Computed values

* substitutional fluorine impurity (F_O) in amorphous In-Ga-Zn-O of composition In:Ga:Zn = 2:1:2, O site with Ga–O = 1.82 Å and In–O = 2.17, 2.27, 2.31 Å before defect formation: DD-PBE0 (remark: a learned potential made the glass; not checked against measurements; one site in one model) energy of reaction of ½F$_{2}$ with the oxygen vacancy of charge 0 to give a filled site of charge +1 (Fermi level at the bottom of the conduction band, negative if energetically favourable) -4.00 eV, energy of reaction of ½F$_{2}$ with the oxygen vacancy of charge +2 to give a filled site of charge +1 (Fermi level at the bottom of the conduction band, negative if energetically favourable) -4.71 eV
* NiSi (Pnma), vacancy-mediated indium diffusion, at a Si lattice site with a paired Si vacancy, cell axes ordered b < a < c, rich limits bounded by the pure elements or by spontaneously forming vacancies, no competing compounds included: PBEsol on r2SCAN geometries (remark: the same calculation in r2SCAN missed its lab check; an upper bound; diffusion in real samples may be far faster) activation energy for diffusion including vacancy formation in the nickel-rich limit 2.30 eV, activation energy for diffusion including vacancy formation in the silicon-rich limit 3.48 eV
* substitutional N on the O site in amorphous In-Ga-O (In:Ga = 2:1), O site, original bond lengths 1.85 Å (Ga), 2.07 Å (In), 2.11 Å (In): HISS (remark: a learned potential made the glass; not checked against measurements, and a related check on crystals missed; a single hole may be bound too weakly; one site in one model; may include the glass's own relaxation) donor level (0/1+) below E$_{c}$ 1.83 eV, acceptor level (1−/0) below E$_{c}$ 0.79 eV, donor level (0/1+) above E$_{v}$ 1.64 eV, acceptor level (1−/0) above E$_{v}$ 2.68 eV
* the aqueous oxidation of the Si-H bond of Si(SiH3)2F-H (a cluster model of silicon) by HO2⁻, 3 further explicit waters, etchant at 1 mol/L, multistep oxidation: DLPNO-CCSD(T)/CBS//B3LYP-D4 plus ωB97M-V/SMD solvation (remark: this method missed its lab check) free energy of the pre-reaction complex with respect to the isolated reactants at 25 °C 13.9 kJ mol⁻¹, free energy of the adduct intermediate relative to the isolated reactants at 25 °C -21.4 kJ mol⁻¹, Gibbs free energy of TS2 (H–O formation, Si–H and O–O cleavage, H transfer) relative to the separated reactants at 25 °C 22.3 kJ mol⁻¹, relative free energy of the product complex (PC) at 25 °C, with the sum of the isolated reactants set to zero -463.1 kJ mol⁻¹
* amorphous SiO2 with 4.1 OH per nm², reaction OH* + ethanedithiol → C2H5S2* + H2O (ethanedithiol = 1,2-ethanedithiol), 1.45 nm² cell, gas at 10 Pa: transition-state theory on r2SCAN+rVV10 (remark: this method missed its lab check on sticking probabilities; one patch of a glass that a learned potential made; the slab has a lower form) log10 of the net rate per site in s⁻¹ at 150 °C, ignoring competing reactions -11.3, log10 of the net rate per site in s⁻¹ at 250 °C, ignoring competing reactions -9.6, log10 of the net rate per site in s⁻¹ at 350 °C, ignoring competing reactions -8.4, log10 of the net rate per site in s⁻¹ at 450 °C, ignoring competing reactions -7.5
* β-Si3N4 (P63/m), Ga on Si's site, charge -1: DFT-HSE06 (remark: its small supercell probably lowers the symmetry) Ga–N interatomic distance (4 closest N neighbours) 1.87 Å, Ga–N bond-stretching force constant (4 nearest N neighbours) 12.3 eV/Å²
* free-standing (011) slab of polar orthorhombic (Pca21) ZrO$_{2}$ with 8 cation layers, [001] polar axis, fluorine replacing oxygen 2 for 1, 1 O replaced per 38 Å² on each face, face polarity from the unrelaxed cut: r2SCAN+rVV10 (remark: not checked against measurements; the film left that phase as it relaxed, and what it became depends on the search) effective coordination number CN_eff for cation plane 1, starting from the surface with positive polarization charge 5.6, effective coordination number CN_eff for cation plane 2, starting from the surface with positive polarization charge 6.9, effective coordination number CN_eff for cation plane 3, starting from the surface with positive polarization charge 6.2, effective coordination number CN_eff for cation plane 4, starting from the surface with positive polarization charge 6.2, effective coordination number CN_eff for cation plane 5, starting from the surface with positive polarization charge 6.1, effective coordination number CN_eff for cation plane 6, starting from the surface with positive polarization charge 6.2
* electron-impact fragmentation of FeI$_{2}$(CO)$_{2}$ gas into the anion FeI$_{2}$(CO)⁻ and the cation CO⁺: r2SCAN-D4//ωB97X-D3(BJ) (remark: not checked against measurements; a ground state's spin is unsure) thermodynamic threshold (T = 0 K) 11.64 eV